[GGA-PBE] ZrTiNbN3(010) surface (space group #44), d_slab = 6.6 Å: workfunction = 2.7 eV
[HSE06@PBE] MgSnZn2O4 (space group P1): calculated bandgap = 1.9 eV
[GGA-PBEsol] ZrTiC(11-20) surface (space group #160), d_slab = 6.4 Å: mean density of states in a window of roughly ±0.2 eV centred on EF = 1.020 states/eV per atom
[GGA-PBEsol] CsC8(10-10) surface (space group #191), d_slab = 12.9 Å: mean density of states in a window of roughly ±0.2 eV centred on EF = 0.514 states/eV per atom